Calculated properties

Calculations on AlScN2 [P3m1] with SevenNet-0 (machine-learned potential) yield a V/N of 13 Å³/atom.
Calculations on Hf3Si3N8 [R3] with PET-MAD-S 1.6+D3(BJ) (machine-learned potential) yield a V/N of 11 Å³/atom.